We ran SCAN on L21 Pd2MnSn and found that its formation energy is -0.5 eV/atom.

Experimentally, FeSiO3 (Pbca) has a formation enthalpy of -2.4752 eV/atom (ferrosilite, 298 K). We ran r2SCAN+U on ferrosilite (FeSiO3) in Pbca and found that its formation energy is -2.5 eV/atom.

We ran r2SCAN+D4 on tetragonal NaAlGe in P4/nmm and found that its formation energy is -0.2 eV/atom.

We ran PBE0 on eitelite Na2Mg(CO3)2 and found that its formation energy is -2.0 eV/atom.

When tetragonal Na2MnGe2Se6 in I4/mcm is calculated with r2SCAN meta-GGA, the formation energy is -0.8 eV/atom.

As measured, Th7Rh3 (P63mc) has a formation enthalpy of -757.3 kJ/mol (hexagonal, 298 K). We ran SCAN on hexagonal Th7Rh3 in P63mc and found that its formation energy is -0.6 eV/atom.

Experimentally, Ag8GeS6 (Pna21) has a formation enthalpy of -310 kJ/mol, or -0.214 eV/atom (298 K, EMF). We ran PBE0 on argyrodite Ag8GeS6 and found that its formation energy is -0.2 eV/atom.

As measured, Ni2P (P-62m) has a formation enthalpy of -44 kcal/mol (298 K). When hexagonal Ni2P is calculated with optB88-vdW, the formation energy is -0.4 eV/atom.